DFT results

Formula  Space group  System  Functional  Remark  DOS within ~0.2 eV of EF [states/eV per atom]
ordered Zr0.5Ti0.5Si  No. 31  uniaxial strain ∥ [010]: -4.5%, transverse dimensions constant  DFT-LDA  doubtful: the average over energy may be far from the value at the Fermi level itself, and can even change the other way  0.292